r2SCAN run on BaPtO3 (P6_3/mmc) finished: average volume per atom = 15 Å³ per atom
r2SCAN run on Na3SeF (P4/mbm), (221) surface finished: surface energy = 0.5 J m-2
r2SCAN run on InNb2CS2 (R-3m) finished: average surface energy γ_avg of the Wulff particle = 0.53 J m-2, fractional area of the dominant set of symmetry-equivalent faces on the Wulff polyhedron = 49 %, equilibrium crystal shape (ECS) flatness = 2.55, elongation of the equilibrium crystal shape = 1, sphericity (Wulff construction) = 0.77, energy of formation of a 5 nm nanocrystal = -0.817 eV per atom
r2SCAN run on half-Heusler MnNiSb (F-43m), (100) surface finished: surface energy = 1.5 J m-2
r2SCAN run on La3IrO6 (R-3), (21-31) surface finished: electron work function = 3.6 eV
r2SCAN run on MoP2 (Pm) finished: density = 5.17 g/cm³, formation energy with respect to competing phases = 168 meV atom⁻¹, cohesive energy of the solid = 4.52 eV per atom, N(E_F) = 0.21 per eV per atom
r2SCAN run on K2NiF4-type CaNdAlO4 (I4mm) finished: average volume per atom = 12 Å³ per atom
HSE06 run on Sr4Bi2O (I4mm) finished: calculated band-gap energy = 1.4 eV
r2SCAN run on ordered Hf0.5Ti2.5C2 (C2/m) finished: formation energy per atom = -0.8 eV per atom
r2SCAN run on VBe3 (P6_3/mmc) finished: magnetic moment = 0.0 μB/atom
r2SCAN run on Mg3W2O10 (Pbcn) finished: density = 5.97 g/cm³, formation energy with respect to competing phases = 141 meV atom⁻¹, cohesive energy of the solid = 5.68 eV per atom
r2SCAN run on MnFe6Ga6 (Immm) finished: average volume per atom = 14 Å³ per atom